First-principles data

Pt4Cu2Al9 (P3m1, No. 156), In at the Al position (site 6 of 9), 1 in every 27 substituted / HSE06 hybrid DFT / substitution energy: 0.74 eV
rock-salt burnt lime, Br at the O position, 1 in every 16 substituted / MACE-MPA-0 (machine-learned potential) / substitution energy: 4.28 eV
LaCo5P3 (Cmcm, No. 63), Cl at the P position (6-fold site), 1 in every 12 substituted / PET-OMAD-S (machine-learned potential) / substitution energy: 2.60 eV
LaCuO3 (Ama2), Zr substituting for La, 1 in 8 / BEEF-vdW / substitution energy: -0.27 eV
Sb4Te3 (R-3m, No. 166), Ga at the Sb position (6-fold site), 1 in every 16 substituted / SCAN+rVV10 (remark: doubtful: it includes the strain energy of another functional's geometry) / substitution energy: -0.20 eV
Y2IrRh3Ge4 (C222, No. 21), Si at the Ge position (next to 1 Ge and 4 Rh), 1 in every 12 substituted / HSE06 hybrid DFT / substitution energy: -0.60 eV
stibnite (diantimony trisulfide), Ni at the Sb position (5-fold site), 1 in every 16 substituted / HSE06 hybrid DFT (remark: doubtful: it includes the strain energy of another functional's geometry) / substitution energy: 0.42 eV
hcp Ru (P63/mmc), Lu substituting for Ru, 1 in 36 / MACE-MPA-0 (machine-learned potential) / substitution energy: 0.79 eV